Calculated properties

Crystal  Space group  Case  Method  Remark  Result
Sc2AlN3  Cmcm  -  PBEsol  without LO-TO splitting  highest-frequency Γ mode without LO–TO splitting 653 cm-1
Ga3Al2N4Sb  R3m  -  SevenNet-l3i5 (machine-learned potential)  without LO-TO splitting  highest-frequency Γ mode without LO–TO splitting 709 cm-1
BaAg2VS4  I222  -  PBEsol  -  DOS near EF (about ±0.4 eV) 0.331 states/eV per atom; spin polarisation in the vicinity of the Fermi level 86.63 %; G_VRH 12.76 GPa; E_VRH 35.06 GPa; maximum site-projected spin moment 0.907 μ_B; Poisson's ratio (Hill) 0.374
K4NaLi3S2Se2  Fmm2  -  r2SCAN  -  calculated density 2.425 g/cm³; mean nearest-neighbour distance 2.820 Å; unit cell dimension a 8.976 Å; unit-cell parameter b 8.980 Å; length of lattice vector c 14.35 Å; mean bond length at the Li site for 4-fold coordination 2.630 Å
CaGeF6  Fm-3m  external pressure of 4 GPa  SG4  -  calculated direct gap Eg,dir 6.671 eV
Zn5S2SeTe2  I-4m2  -  PBEsol  -  calculated direct gap Eg,dir 0.978 eV
Cd2STe  I41/amd  -  PBEsol  -  average volume per atom 23 Å³ per atom
Ag2Cu2TiTe4  I-42m  under biaxial strain of -0.75% in the (001) plane  HSE06  -  unit cell dimension a 6.070 Å; length of lattice vector c 13.14 Å; calculated density 6.179 g/cm³; mean nearest-neighbour distance 2.637 Å; shortest Ti–neighbor distance in the first coordination shell 2.634 Å; longest Ti–X distance (X = first-shell neighbor) 2.634 Å